First-principles data

At the r²SCAN level, tetragonal ZrGeO4 (zirconium germanate) in I41/a shows a me* of 1.22 m_0.